Relaxed structures from a DFT study of randomly placed Ru atoms on Ni sites in NiSi (Pnma); 6.2 per 100 lattice sites, or 12% of the Ni sites

They can include metastable forms, forms that only their symmetry keeps from distorting, and reference structures, such as a clean host or a free molecule. Many lattices were held, and may come from another functional. Learned potentials proposed many of the starting structures, and made any amorphous part.

A periodic cell (84 Ni, 12 Ru and 96 Si atoms), relaxed in PBEsol with the lattice free:
192
Lattice="0.0041 6.3264 -11.5608 -10.5716 -6.3278 -5.7776 -10.5716 6.3238 5.7824" pbc="T T T"
Ni -10.621 -0.77 -15.504
Si -12.266 0.785 -14.875
Si -8.877 2.354 -13.96
Si -14.125 2.407 -13.939
Ni -10.544 0.782 -13.347
Ni -15.794 4.015 -13.292
Ni -10.495 3.968 -13.306
Ni -5.265 3.953 -13.291
Ni -13.154 0.765 -12.653
Ni -7.899 0.699 -12.641
Ni -13.131 4.026 -12.612
Ni -7.907 3.965 -12.575
Si -11.557 -0.836 -12.007
Si -6.291 2.326 -11.997
Si -11.521 2.373 -12.002
Si -11.475 5.575 -11.963
Si -6.306 5.567 -11.957
Si -16.751 5.526 -11.883
Si -9.632 0.74 -11.155
Si -14.871 0.761 -11.179
Si -9.616 -2.389 -11.097
Si -9.595 3.946 -11.077
Si -14.836 3.985 -11.091
Si -4.382 3.993 -11.114
Ni -13.255 -0.833 -10.477
Ni -13.211 2.344 -10.497
Ni -7.973 2.305 -10.459
Ni -7.943 -0.738 -10.442
Ni -18.544 5.436 -10.418
Ni -2.685 5.461 -10.393
Ni -13.187 5.604 -10.448
Ni -7.991 5.58 -10.43
Ni -10.63 -0.822 -9.773
Ni -15.845 2.319 -9.848
Ni -10.595 2.321 -9.783
Ni -5.356 2.38 -9.787
Ni -15.863 5.574 -9.752
Ni -10.579 5.565 -9.758
Ru -10.614 -4.031 -9.725
Ni -5.359 5.535 -9.72
Si -12.204 3.958 -9.158
Si -12.269 -2.377 -9.063
Si -12.249 0.746 -9.117
Si -6.948 0.781 -9.084
Si -17.518 3.914 -9.114
Si -7.01 3.944 -9.112
Si -1.647 3.913 -9.088
Si -17.552 7.101 -9.11
Si -12.228 7.134 -9.043
Si -6.975 7.13 -9.048
Si -14.213 -0.777 -8.259
Si -8.881 -0.786 -8.296
Si -14.09 2.35 -8.326
Si -3.659 2.395 -8.295
Si -19.471 5.518 -8.277
Si -8.904 2.319 -8.249
Si -14.142 5.528 -8.24
Si -3.596 5.489 -8.225
Si -8.922 5.554 -8.21
Si -14.184 8.717 -8.189
Si -8.868 8.761 -8.215
Ni -10.546 0.718 -7.587
Ni -5.292 0.757 -7.565
Ni -15.788 0.89 -7.58
Ru -15.742 3.863 -7.591
Ni -10.536 3.899 -7.614
Ni -5.293 3.952 -7.592
Ni -15.826 7.106 -7.566
Ni -5.227 7.066 -7.552
Ni -10.531 7.205 -7.597
Ni -10.547 -2.298 -7.542
Ni -10.556 10.252 -7.511
Ni -13.207 -2.36 -6.881
Ni -7.913 -2.3 -6.923
Ni -13.165 0.779 -6.894
Ni -7.879 0.754 -6.88
Ru -18.496 3.916 -6.868
Ni -13.102 3.916 -6.904
Ni -7.914 3.936 -6.907
Ni -2.605 3.873 -6.876
Ni -13.179 7.098 -6.854
Ni -7.871 7.13 -6.887
Ni -7.875 10.367 -6.858
Ni -13.221 10.371 -6.827
Si -11.512 5.536 -6.276
Si -6.223 8.713 -6.255
Si -11.556 -3.93 -6.193
Si -11.553 -0.789 -6.176
Si -6.27 -0.826 -6.185
Si -11.518 2.326 -6.227
Si -6.26 2.361 -6.232
Si -16.783 5.509 -6.186
Si -6.257 5.526 -6.226
Si -11.598 8.72 -6.209
Si -16.797 2.343 -6.11
Si -11.514 11.854 -6.122
Si -9.675 -2.359 -5.38
Si -14.877 -2.335 -5.401
Si -9.561 0.755 -5.361
Si -9.608 3.928 -5.399
Si -4.353 3.953 -5.38
Si -9.575 7.16 -5.446
Si -9.598 -5.526 -5.273
Si -14.866 0.768 -5.34
Si -4.334 0.769 -5.302
Si -14.852 3.911 -5.346
Si -14.885 7.115 -5.344
Si -9.635 10.26 -5.329
Ni -7.937 8.732 -4.757
Ni -7.987 -0.894 -4.653
Ni -13.227 -0.8 -4.67
Ni -13.222 2.347 -4.691
Ni -7.961 2.378 -4.744
Ni -2.741 2.438 -4.652
Ni -13.267 5.487 -4.737
Ni -7.932 5.544 -4.73
Ni -13.296 8.761 -4.701
Ni -13.205 -3.869 -4.604
Ru -7.961 -3.796 -4.624
Ni -18.49 2.276 -4.621
Ni -15.88 -0.838 -3.995
Ni -10.589 -0.751 -3.962
Ni -5.341 -0.819 -3.988
Ni -10.604 2.332 -4.031
Ni -5.343 2.362 -4.008
Ni -15.88 5.515 -3.992
Ru -10.595 5.589 -4.037
Ni -5.335 5.566 -4.016
Ni -10.638 8.6 -4.029
Ni -10.64 -3.953 -3.928
Ni -15.872 2.35 -3.939
Si -6.977 0.76 -3.358
Si -6.958 3.968 -3.371
Si -12.322 7.121 -3.356
Si -6.94 7.154 -3.362
Si -12.198 -2.329 -3.261
Si -17.493 0.751 -3.269
Si -12.245 0.791 -3.3
Si -1.77 0.774 -3.288
Si -17.545 3.943 -3.346
Si -12.236 3.936 -3.339
Si -6.956 -2.319 -3.172
Si -8.878 2.347 -2.574
Si -8.898 8.682 -2.569
Si -14.169 -0.816 -2.486
Si -3.666 -0.816 -2.489
Si -3.66 2.386 -2.471
Si -14.199 5.51 -2.529
Si -8.874 5.58 -2.468
Si -8.884 -0.751 -2.408
Si -19.441 2.355 -2.396
Si -14.154 2.372 -2.436
Ni -15.762 0.766 -1.778
Ni -10.525 0.827 -1.798
Ni -5.31 0.773 -1.793
Ni -10.542 3.875 -1.81
Ni -15.839 3.958 -1.822
Ni -5.23 3.969 -1.841
Ni -10.53 7.191 -1.835
Ni -10.563 10.237 -1.797
Ni -13.164 4.028 -1.161
Ru -18.446 0.669 -1.064
Ni -13.183 0.718 -1.127
Ru -2.653 0.758 -1.057
Ni -7.876 0.896 -1.101
Ru -7.868 3.906 -1.134
Ru -13.215 7.113 -1.113
Ni -7.867 7.196 -1.147
Si -16.836 2.388 -0.459
Si -11.543 2.374 -0.452
Si -11.506 5.535 -0.477
Si -6.238 5.59 -0.479
Si -6.201 2.384 -0.396
Si -11.535 8.681 -0.391
Si -9.576 7.128 0.31
Si -14.892 0.804 0.437
Si -9.602 0.851 0.432
Si -14.918 3.947 0.362
Si -9.595 3.962 0.398
Si -4.349 0.757 0.491
Ni -7.983 2.345 1.145
Ru -13.253 2.386 1.103
Ni -13.296 5.434 1.109
Ni -7.911 5.61 1.08
Ni -15.896 2.403 1.812
Ru -5.299 2.429 1.836
Ni -10.577 2.46 1.812
Ru -10.621 5.583 1.779
Si -6.981 3.995 2.484
Si -12.273 3.982 2.553
Si -8.902 5.505 3.285
Ni -10.559 7.102 4.106

A periodic cell (84 Ni, 12 Ru and 96 Si atoms), relaxed in PBEsol with the lattice free:
192
Lattice="-0.0038 0.0017 -11.5154 -10.5534 -9.5437 -0.0016 -10.548 9.5383 -0.0052" pbc="T T T"
Si -20.124 0.76 -11.171
Si -9.585 -5.569 -11.099
Si -14.843 -5.512 -11.073
Si -14.863 -2.403 -11.111
Si -9.554 -2.378 -11.064
Si -4.293 -2.364 -11.149
Si -14.864 0.791 -11.122
Si -9.636 0.809 -11.126
Si -4.318 0.77 -11.09
Si -14.899 3.936 -11.082
Si -9.627 3.985 -11.131
Si -9.601 7.165 -11.072
Ni -7.976 -4.004 -10.453
Ni -7.947 -0.703 -10.477
Ni -13.239 2.399 -10.458
Ru -7.917 2.387 -10.493
Ni -13.2 -3.946 -10.425
Ni -18.545 -0.794 -10.425
Ni -13.214 -0.823 -10.428
Ni -2.666 -0.792 -10.448
Ni -18.474 2.344 -10.433
Ni -2.716 2.373 -10.442
Ni -7.991 5.532 -10.443
Ni -13.203 5.557 -10.418
Ni -10.608 -0.811 -9.775
Ni -10.617 2.426 -9.788
Ni -5.261 2.408 -9.765
Ni -10.632 5.554 -9.752
Ru -10.593 -7.219 -9.729
Ni -10.561 -3.98 -9.733
Ni -15.862 -3.924 -9.7
Ru -5.316 -3.918 -9.734
Ni -5.304 -0.865 -9.746
Ru -15.879 -0.809 -9.692
Ni -15.896 2.314 -9.729
Ni -10.576 8.815 -9.731
Si -12.241 -5.568 -9.083
Si -6.952 -5.585 -9.081
Si -17.553 -2.419 -9.061
Si -12.206 -2.384 -9.054
Si -7.011 -2.347 -9.096
Si -12.251 0.806 -9.122
Si -6.878 0.786 -9.086
Si -12.233 3.956 -9.059
Si -6.94 4 -9.061
Si -12.21 7.172 -9.088
Si -17.529 0.781 -9.02
Si -1.719 0.787 -9.04
Si -8.872 -0.729 -8.296
Si -14.153 2.369 -8.252
Si -8.81 2.363 -8.251
Si -8.956 5.566 -8.256
Si -8.861 -7.187 -8.19
Si -14.126 -3.956 -8.2
Si -8.882 -3.988 -8.204
Si -19.427 -0.804 -8.185
Si -14.137 -0.782 -8.174
Si -3.593 -0.795 -8.243
Si -3.646 2.373 -8.211
Si -14.144 5.557 -8.162
Ni -5.208 4.022 -7.579
Ni -10.529 7.21 -7.558
Ni -10.534 -8.812 -7.493
Ni -10.525 -5.555 -7.55
Ni -15.815 -2.427 -7.513
Ni -10.527 -2.323 -7.545
Ni -5.214 -2.319 -7.512
Ru -10.529 0.845 -7.55
Ni -5.234 0.753 -7.549
Ni -15.79 0.852 -7.495
Ni -15.799 3.891 -7.536
Ni -10.538 3.87 -7.538
Ni -13.162 -5.618 -6.914
Ni -7.881 -5.618 -6.898
Ni -13.138 -2.337 -6.873
Ru -7.884 -2.302 -6.88
Ni -2.605 -2.343 -6.888
Ni -2.613 0.793 -6.854
Ni -13.155 3.918 -6.884
Ni -7.911 7.081 -6.86
Ni -7.826 0.749 -6.845
Ni -18.431 0.794 -6.822
Ni -13.17 0.815 -6.848
Ru -7.884 4.033 -6.832
Si -11.483 -3.954 -6.253
Si -11.495 5.543 -6.252
Si -11.515 -7.168 -6.208
Si -6.234 -3.99 -6.25
Si -16.802 -0.808 -6.219
Si -0.975 -0.794 -6.157
Si -6.24 2.382 -6.212
Si -11.504 -0.795 -6.137
Si -6.211 -0.773 -6.122
Si -16.799 2.382 -6.144
Si -11.534 2.403 -6.097
Si -6.225 5.569 -6.148
Si -14.855 -5.563 -5.402
Si -9.639 -5.585 -5.389
Si -14.911 3.952 -5.351
Si -14.911 -2.403 -5.336
Si -9.579 -2.368 -5.27
Si -4.331 -2.361 -5.332
Si -20.123 0.797 -5.318
Si -14.823 0.8 -5.333
Si -9.591 0.806 -5.318
Si -4.277 0.786 -5.338
Si -9.604 3.959 -5.268
Si -9.626 7.148 -5.348
Ni -13.183 -7.105 -4.662
Ni -7.971 -7.089 -4.652
Ru -13.188 -3.957 -4.685
Ni -13.229 -0.879 -4.665
Ni -18.517 -0.838 -4.704
Ni -2.667 -0.833 -4.665
Ru -13.235 5.547 -4.678
Ru -7.937 -4.109 -4.629
Ni -7.954 -0.697 -4.62
Ni -7.979 2.328 -4.611
Ni -13.251 2.447 -4.645
Ni -7.982 5.625 -4.64
Ni -10.592 -7.173 -3.965
Ni -15.877 -4.078 -4.003
Ni -10.567 -3.995 -3.959
Ni -5.319 -3.971 -3.974
Ni -15.868 -0.727 -4.03
Ni -15.86 2.32 -3.952
Ru -5.297 2.401 -3.955
Ni -10.596 5.571 -3.971
Ni -10.591 8.752 -3.974
Ni -10.588 -0.769 -3.934
Ni -5.293 -0.747 -3.942
Ni -10.59 2.374 -3.911
Si -17.506 -2.389 -3.359
Si -12.191 -5.575 -3.263
Si -12.167 -2.378 -3.264
Si -6.964 -2.356 -3.342
Si -17.542 0.789 -3.346
Si -12.259 0.786 -3.34
Si -1.685 0.798 -3.333
Si -12.238 3.963 -3.25
Si -6.996 3.992 -3.296
Si -12.222 7.165 -3.275
Si -6.909 -5.633 -3.223
Si -6.956 0.805 -3.24
Si -14.087 -3.986 -2.45
Si -19.424 -0.821 -2.481
Si -14.136 -0.81 -2.481
Si -8.866 -0.794 -2.453
Si -8.903 5.582 -2.482
Si -8.892 -7.171 -2.429
Si -8.853 -3.979 -2.41
Si -3.574 -0.789 -2.448
Si -14.168 2.358 -2.434
Si -8.889 2.387 -2.385
Si -3.578 2.415 -2.397
Si -14.176 5.572 -2.429
Ni -10.522 -8.787 -1.823
Ni -10.488 -5.565 -1.781
Ru -15.783 -2.406 -1.826
Ni -10.492 -2.37 -1.765
Ni -5.256 -2.352 -1.813
Ni -15.804 0.723 -1.814
Ni -10.553 0.785 -1.799
Ni -5.203 0.751 -1.753
Ni -15.771 3.947 -1.776
Ni -10.542 3.982 -1.791
Ni -5.225 4.096 -1.752
Ni -10.514 7.169 -1.792
Ni -13.111 -5.577 -1.058
Ni -7.863 -5.608 -1.063
Ni -13.1 -2.37 -1.072
Ni -7.874 -2.355 -1.083
Ni -18.419 0.757 -1.126
Ni -13.167 0.775 -1.106
Ni -7.884 0.752 -1.119
Ni -2.584 0.802 -1.094
Ni -13.183 3.967 -1.075
Ni -7.903 4.054 -1.13
Ni -7.921 7.14 -1.102
Ni -13.135 7.164 -1.094
Si -6.248 -3.968 -0.469
Si -11.542 2.382 -0.456
Si -6.175 2.423 -0.526
Si -11.493 -7.178 -0.449
Si -11.493 -3.968 -0.434
Si -16.801 -0.817 -0.406
Si -11.51 -0.793 -0.419
Si -6.222 -0.791 -0.434
Si -0.959 -0.794 -0.429
Si -16.78 2.332 -0.447
Si -11.531 5.573 -0.446
Si -6.251 5.566 -0.372

A periodic cell (84 Ni, 12 Ru and 96 Si atoms), relaxed in PBEsol with the lattice free:
192
Lattice="5.3189 -0.0021 -11.5832 10.627 6.2997 5.7878 5.3123 -12.5929 -0.0053" pbc="T T T"
Si 6.287 -2.402 -11.169
Ni 7.951 -7.141 -10.484
Ni 7.951 -3.889 -10.461
Ru 7.956 -0.832 -10.487
Ni 10.628 -10.156 -9.831
Ni 10.598 -7.106 -9.801
Ni 10.61 -3.939 -9.798
Ni 5.274 -0.848 -9.753
Si 8.945 -5.521 -9.153
Si 8.967 -8.654 -9.074
Si 14.279 -8.64 -9.124
Si 8.954 0.812 -9.096
Si 8.97 -2.388 -9.049
Si 12.359 -10.204 -8.292
Si 7.018 -7.1 -8.289
Si 12.3 -7.09 -8.286
Si 12.288 -3.948 -8.273
Si 12.281 -0.743 -8.295
Si 7.017 -3.947 -8.243
Si 7.032 -0.792 -8.229
Ni 10.678 -8.703 -7.579
Ni 15.936 -8.647 -7.599
Ni 10.642 -5.523 -7.635
Ni 15.927 -5.53 -7.57
Ni 5.36 -2.381 -7.572
Ni 10.642 -2.362 -7.573
Ru 5.361 0.836 -7.564
Ni 10.638 0.829 -7.584
Ni 8.009 -8.628 -6.881
Ni 13.325 -8.617 -6.898
Ni 8.018 -5.557 -6.912
Ni 13.33 -5.526 -6.919
Ni 8.03 -2.395 -6.865
Ru 13.299 -2.327 -6.862
Ni 13.308 0.741 -6.869
Ni 8.028 0.82 -6.861
Ru 13.278 4.042 -6.851
Si 9.671 -7.098 -6.232
Si 14.978 -7.081 -6.196
Si 9.66 -3.969 -6.224
Si 14.962 -3.941 -6.202
Si 4.351 -0.819 -6.209
Si 9.641 -0.77 -6.234
Si 15.001 -0.744 -6.177
Si 9.634 2.395 -6.207
Si 14.943 2.352 -6.193
Si 9.655 -10.179 -6.143
Si 15.019 5.505 -6.102
Si 11.613 -5.525 -5.459
Si 6.281 -8.643 -5.37
Si 11.609 -8.609 -5.356
Si 6.306 -5.53 -5.408
Si 16.895 -5.478 -5.362
Si 6.29 -2.412 -5.363
Si 16.901 -2.379 -5.353
Si 11.556 0.802 -5.374
Si 16.962 0.795 -5.359
Si 11.581 -2.333 -5.323
Si 6.287 0.811 -5.328
Si 11.588 3.903 -5.327
Ni 7.923 -10.188 -4.693
Ni 7.938 -7.088 -4.702
Ni 13.228 -7.051 -4.709
Ni 7.911 -3.99 -4.706
Ni 18.598 -3.85 -4.668
Ni 2.662 -0.798 -4.703
Ni 7.909 -0.799 -4.748
Ni 13.257 -0.677 -4.664
Ni 7.916 2.405 -4.705
Ni 18.61 -7.083 -4.555
Ni 13.269 -3.998 -4.641
Ni 13.265 2.254 -4.647
Ni 10.604 -10.193 -3.97
Ni 5.297 -7.037 -3.993
Ni 10.585 -6.996 -4.013
Ni 5.302 -4.023 -4
Ru 10.587 -4.002 -3.979
Ni 15.883 -3.954 -3.973
Ni 5.26 -0.813 -4.016
Ni 10.548 -0.772 -4.013
Ni 15.939 -0.769 -3.988
Ni 15.939 2.333 -3.967
Ni 10.565 2.38 -3.983
Ru 15.914 -7.08 -3.941
Si 3.651 -2.411 -3.368
Si 8.916 -2.367 -3.356
Si 14.254 -2.331 -3.369
Si 8.922 0.791 -3.375
Si 8.95 -8.636 -3.328
Si 14.235 -8.649 -3.288
Si 8.884 -5.53 -3.273
Si 14.246 -5.516 -3.254
Si 19.58 -5.457 -3.349
Si 3.636 0.81 -3.348
Si 14.293 0.78 -3.266
Si 14.265 3.873 -3.306
Si 6.955 -0.851 -2.574
Si 6.95 -10.245 -2.494
Si 7.001 -7.093 -2.476
Si 12.285 -7.069 -2.501
Si 6.986 -3.92 -2.45
Si 17.649 -3.905 -2.493
Si 1.754 -0.784 -2.501
Si 12.297 -0.746 -2.536
Si 12.323 2.325 -2.467
Si 7.005 2.416 -2.471
Si 17.672 -7.095 -2.398
Si 12.333 -3.949 -2.406
Ni 5.37 -8.622 -1.79
Ni 10.627 -8.631 -1.812
Ni 10.624 -5.575 -1.774
Ni 5.336 -5.518 -1.792
Ni 16.031 -5.438 -1.77
Ni 5.317 -2.403 -1.827
Ni 10.643 -2.294 -1.825
Ni 15.989 -2.345 -1.833
Ni 5.32 0.802 -1.824
Ni 10.677 0.786 -1.831
Ni 16.013 0.765 -1.792
Ni 10.698 3.858 -1.755
Ni 2.744 -2.453 -1.161
Ni 13.323 -2.26 -1.191
Ru 7.978 0.689 -1.184
Ni 7.988 -8.7 -1.124
Ni 13.302 -8.576 -1.145
Ni 13.329 -5.582 -1.118
Ni 7.973 -5.522 -1.099
Ni 18.645 -5.469 -1.089
Ni 7.992 -2.293 -1.132
Ni 13.332 0.734 -1.082
Ni 2.695 0.863 -1.139
Ni 13.334 3.897 -1.069
Si 15.022 -7.089 -0.456
Si 9.614 -3.917 -0.493
Si 14.995 -3.901 -0.488
Si 4.336 -0.798 -0.494
Si 9.655 -10.221 -0.439
Si 4.312 -7.081 -0.428
Si 9.614 -7.098 -0.423
Si 4.353 -3.947 -0.401
Si 9.673 -0.775 -0.397
Si 14.993 -0.807 -0.417
Si 9.674 2.331 -0.444
Si 14.979 2.334 -0.434
Si 11.576 -2.325 0.311
Si 6.308 -11.797 0.45
Si 6.289 -8.645 0.384
Si 11.558 -8.62 0.4
Si 6.282 -5.515 0.419
Si 11.611 -5.503 0.37
Si 16.947 -5.488 0.396
Si 6.293 -2.343 0.404
Si 11.635 0.71 0.431
Si 6.243 0.787 0.403
Si 11.605 3.924 0.443
Ni 13.247 -7.12 1.025
Ni 7.958 -10.204 1.086
Ni 7.912 -7.103 1.085
Ni 7.881 -3.92 1.055
Ru 13.294 -3.83 1.052
Ni 13.278 -0.878 1.105
Ni 7.91 -0.772 1.12
Ni 13.256 2.326 1.063
Ru 7.926 2.407 1.092
Ni 15.94 -7.019 1.736
Ni 10.63 2.285 1.737
Ni 10.544 -7.007 1.757
Ni 15.933 -3.95 1.771
Ru 10.529 -3.895 1.766
Ni 5.284 -0.784 1.779
Ni 10.598 -0.848 1.804
Ni 5.248 2.359 1.793
Si 14.234 -5.531 2.439
Si 8.893 -5.49 2.462
Si 8.883 -2.34 2.491
Si 14.305 -2.34 2.538
Si 14.234 0.747 2.467
Si 8.946 0.772 2.5
Si 8.938 3.984 2.476
Si 12.262 -7.061 3.206
Si 12.336 2.327 3.244
Si 12.316 -3.933 3.292
Si 7.014 2.366 3.325
Si 12.311 -0.803 3.351
Ni 16.008 -5.607 3.982
Ni 10.676 -2.318 4.045
Ni 10.676 0.817 4.009
Ru 10.728 3.947 3.969
Ru 13.324 -5.55 4.72
Ni 13.322 -2.418 4.724
Ni 13.326 0.819 4.689
Si 15.02 -3.967 5.351
